Calculated properties

[HSE06 ΔSCF on r2SCAN+rVV10 geometries] hydroxylated α-cristobalite SiO2(101) (single silanols, 4.9 OH/nm²), C atom (in C13H17O4Zr; bonded to 3 C and Zr) of the adsorbed product of the step O-Zr(MeCp)2(OMe)* + O3 → O-Zr(MeCp)(OMe)(MeCpO3)* (earlier: Zr(MeCp)2Me(OMe) binds at O-H and loses Me as CH4), coverage 0.61 × 10¹⁴ cm⁻² (remark: its lab check passed, but had no case like this; the product may have lower forms): C 1s binding energy (referenced to the vacuum level of the adsorbate-free surface, calibrated to one measured line) = 290.99 eV
[HSE06 ΔSCF on r2SCAN+rVV10 geometries] hydroxylated anatase TiO2 (001) facet with 4.7 singly coordinated OH groups per nm², C atom (in C2H3O2; bonded to 2 O and C) of the adsorbed product of the step OH* + AcOH → OAc* + H2O, coverage 0.78 × 10¹⁴ cm⁻² (remark: the real surface's full reconstruction is left out; the product may have lower forms; less sure, as electrons probably drifted into a level that the hole pulls down): C 1s binding energy (referenced to the vacuum level of the adsorbate-free surface, calibrated to one measured line) = 294.61 eV
[r2SCAN ΔSCF on r2SCAN+rVV10 geometries] hydroxylated monoclinic HfO2(-111) surface (2.3 terminal OH/nm², 2.3 bridging OH/nm²), C atom (bonded to 3 H and N) of intact adsorbed MeNH2, coverage 0.76 × 10¹⁴ cm⁻² (remark: its lab check passed, but had no case like this): C 1s binding energy (referenced to the vacuum level of the adsorbate-free surface, calibrated to one measured line) = 291.22 eV
[HSE06 ΔSCF on r2SCAN+rVV10 geometries] bare Ge(100), with buckled dimers (p(2×2)), C atom (bonded to 2 F and C, and to Ge of the surface; C-F 1.36 to 1.37 Å, C-C 1.50 Å, C-surface Ge 2.03 Å) of intact adsorbed hexafluorobutadiene, coverage 0.78 per nm² (remark: its lab check passed, but had no case like this): C 1s binding energy (referenced to the vacuum level of the adsorbate-free surface, calibrated to one measured line) = 293.60 eV
[r2SCAN ΔSCF on r2SCAN+rVV10 geometries] clean C54-TiSi2(001) slab, C atom (bonded to 3 H and Si; one of 3 alike) of intact adsorbed SiMe3(OMe), coverage 0.64 × 10¹⁴ cm⁻² (remark: its lab check passed, but had no case like this; the thin slab distorts; the surface is metastable, as it has a lower form; at best metastable, as a reacted form is lower; a bond of the surface opens; the hole is probably overscreened in this small cell): C 1s binding energy (referenced to the Fermi level, calibrated to one measured line) = 284.95 eV
[RPBE ΔSCF on r2SCAN+rVV10 geometries] Ir(111), with a quarter layer of O in fcc hollows (2×2), C atom (bonded to H, 2 C and Ir; C-C 1.45 to 1.53 Å, C-Ir 2.17 Å) of intact adsorbed (1,3-cyclohexadiene)(methylcyclopentadienyl)iridium, coverage 0.98 per nm² (remark: its lab check passed, but had no case like this; partly dissociated, with a bond stretched by over 18%; a bond of the surface opens): C 1s binding energy (referenced to the Fermi level, calibrated to one measured line) = 283.51 eV
[r2SCAN ΔSCF on r2SCAN+rVV10 geometries] hydroxylated α-Al2O3(0001) surface with 15.3 bridging OH groups per nm², C atom (in a molecule with no bond to the surface; bonded to 2 H, N and C; one of 4 alike) of intact adsorbed Hf(NEtMe)4, coverage 0.73 × 10¹⁴ cm⁻² (remark: its lab check passed, but had no case like this): C 1s binding energy (referenced to the vacuum level of the adsorbate-free surface, calibrated to one measured line) = 290.09 eV
[PBEsol ΔSCF on r2SCAN+rVV10 geometries] pristine ruthenium (0001) substrate, C atom (bonded to 3 H and Pt; one of 3 alike) of intact adsorbed Pt(MeCp)Me3, coverage 0.99 × 10¹⁴ cm⁻² (remark: its lab check passed, but had no case like this; partly dissociated, with a bond stretched by over 18%; at best metastable, as a reacted form is lower): C 1s binding energy (referenced to the Fermi level, calibrated to one measured line) = 283.33 eV
[RPBE ΔSCF on r2SCAN+rVV10 geometries] pristine copper (111) substrate, C atom (bonded to O and Co; one of 2 alike) of intact adsorbed Co2(CO)8, coverage 1.14 × 10¹⁴ cm⁻² (remark: its lab check passed, but had no case like this; at best metastable, as a reacted form is lower; a charge-transfer final state, so the main line may lie higher): C 1s binding energy (referenced to the Fermi level, calibrated to one measured line) = 286.45 eV
[r2SCAN ΔSCF on r2SCAN+rVV10 geometries] bare AlN(10-10), C atom (in C2H6N; bonded to 3 H and N; C-N 1.45 Å) of reacted HfCp(NMe2)3 (split into C9H17HfN2 (on Al and N) and C2H6N (on Al)), coverage 0.59 per nm² (remark: its lab check passed, but had no case like this; other products may be lower): C 1s binding energy (referenced to the vacuum level of the adsorbate-free surface, calibrated to one measured line) = 289.94 eV
[HSE06 ΔSCF on r2SCAN+rVV10 geometries] bare β-Si3N4 (10-10) surface, C atom (bonded to 2 H, C and Zn; C-C 1.53 Å, C-Zn 1.99 Å) of intact adsorbed ZnEt2, coverage 0.76 × 10¹⁴ cm⁻² (remark: its lab check passed, but had no case like this; at best metastable, as a reacted form is lower): C 1s binding energy (referenced to the vacuum level of the adsorbate-free surface, calibrated to one measured line) = 287.75 eV
[HSE06 ΔSCF on r2SCAN+rVV10 geometries] silicon (111) surface with one CH3 bonded to every outermost atom, surface C atom (bonded to 3 H, and to N of the adsorbate; 2.3 Å above the adsorbate-free surface's top heavy atom) beside reacted N2O (turned into CH3N2O (with CH3 from the slab, on Si)), coverage 0.87 × 10¹⁴ cm⁻² (remark: other products may be lower): C 1s binding energy (referenced to the vacuum level of the adsorbate-free surface, calibrated to one measured line) = 290.32 eV
[PBEsol ΔSCF on r2SCAN+rVV10 geometries] pristine molybdenum (110) substrate, C atom (bonded to 2 H, O and C; one of 4 alike) of intact adsorbed Hf(OEt)4, coverage 0.65 × 10¹⁴ cm⁻² (remark: its lab check passed, but had no case like this): C 1s binding energy (referenced to the Fermi level, calibrated to one measured line) = 286.05 eV
[r2SCAN ΔSCF on r2SCAN+rVV10 geometries] bare zinc-blende ZnS(110), C atom (bonded to 3 H and O) of intact adsorbed MeOH, coverage 0.82 × 10¹⁴ cm⁻² (remark: its lab check passed, but had no case like this): C 1s binding energy (referenced to the vacuum level of the adsorbate-free surface, calibrated to one measured line) = 292.08 eV
[r2SCAN ΔSCF on r2SCAN+rVV10 geometries] bare TiN(100), C atom (bonded to 3 H and N; one of 2 alike) of intact adsorbed SiH3(NMe2), coverage 0.86 per nm² (remark: its lab check passed, but had no case like this; the hole is probably overscreened in this small cell): C 1s binding energy (referenced to the Fermi level, calibrated to one measured line) = 286.73 eV
[r2SCAN ΔSCF on r2SCAN+rVV10 geometries] clean InP(110) surface, C atom (in C2H6N; bonded to 3 H and N; one of 2 alike) of reacted Sn(NMe2)4 (split into C6H18N3Sn (on In) and C2H6N (on P)), coverage 0.68 × 10¹⁴ cm⁻² (remark: its lab check passed, but had no case like this; other products may be lower): C 1s binding energy (referenced to the vacuum level of the adsorbate-free surface, calibrated to one measured line) = 290.47 eV
[HSE06 ΔSCF on r2SCAN+rVV10 geometries] (0001)-oriented wurtzite-phase ZnO, surface-hydroxylated to 5.6 bridging OH groups/nm², C atom (in C2H7InNO; bonded to 3 H and N; one of 2 alike) of the adsorbed product of the step O-In(NMe2)2* + H2O → O-In(NMe2)(OH)* + HNMe2 (earlier: In(NMe2)3 monomer binds at O-H and loses NMe2 as HNMe2), coverage 0.92 × 10¹⁴ cm⁻² (remark: its lab check passed, but had no case like this; the slab has an unscreened polarization field; the slab's own field lowers the top's lines by roughly 0.2 eV against the substrate's; the product may have lower forms): C 1s binding energy (referenced to the vacuum level of the adsorbate-free surface, calibrated to one measured line) = 288.88 eV
[HSE06 ΔSCF on r2SCAN+rVV10 geometries] clean Si0.5Ge0.5(100)-p(2×2) with buckled dimers, C atom (bonded to H, 2 C and O) of intact adsorbed iPrOH, coverage 0.82 × 10¹⁴ cm⁻² (remark: one random arrangement of the alloy; less sure, as electrons probably drifted into a level that the hole pulls down): C 1s binding energy (referenced to the vacuum level of the adsorbate-free surface, calibrated to one measured line) = 292.25 eV
[RPBE ΔSCF on r2SCAN+rVV10 geometries] pristine cobalt (0001) substrate, C atom (bonded to 2 H and 2 C; one of 2 alike) of intact adsorbed BuSH, coverage 1.19 × 10¹⁴ cm⁻² (remark: its lab check passed, but had no case like this; at best metastable, as a reacted form is lower; the hole is probably overscreened in this small cell): C 1s binding energy (referenced to the Fermi level, calibrated to one measured line) = 285.07 eV
[PBEsol ΔSCF on r2SCAN+rVV10 geometries] bare β-Ga2O3 (010) surface, C atom (in C2H6N; bonded to 3 H and N; one of 2 alike) of the adsorbed product of the step Hf(NMe2)4 → Hf(NMe2)3* + NMe2*, coverage 0.73 × 10¹⁴ cm⁻² (remark: its lab check passed, but had no case like this; the surface is metastable, as it has a lower form; the product may have lower forms): C 1s binding energy (referenced to the vacuum level of the adsorbate-free surface, calibrated to one measured line) = 291.19 eV
[r2SCAN ΔSCF on HSE06 geometries] Si(001)–SiO2 interface, added C atom (bonded to 3 H at 1.08 to 1.09 Å and 1 O at 1.42 Å; 4.8 Å into the amorphous SiO2 from the interface) at an O dangling bond (backed by one Si) with added CH3 (charge 0; 4.8 Å into the amorphous SiO2 from the interface) in a stack (remark: atoms' shifts narrowly missed their lab check; one small model of the interface): C 1s peak position in binding energy (zero at the Si VBM, one-point experimental calibration) = 286.12 eV
[PBEsol ΔSCF on r2SCAN+rVV10 geometries] bare W(110), C atom (bonded to H, O and C, and to 2 W of the surface) of intact adsorbed butanal, coverage 0.88 per nm² (remark: its lab check passed, but had no case like this): C 1s binding energy (referenced to the Fermi level, calibrated to one measured line) = 285.88 eV